Computed values

Calculations on a pair made of a vacancy on the gallium sublattice and substitutional sulfur on the nitrogen site in Ga1 N1 (charge +1, spin 3/2, about C3v symmetry, nucleus: Ga with 3 N at 1.92 to 1.93 Å and 1 S at 2.29 Å, 3.32 Å from the atom with the most spin, mean of 3 alike) with DD-PBE0 on HSE06 geometries (remark: the ground state is unsure) yield a ⁶⁹Ga quadrupole coupling constant of 31.5 MHz and a spin density integrated over the atom's Voronoi cell of 0.008 electrons.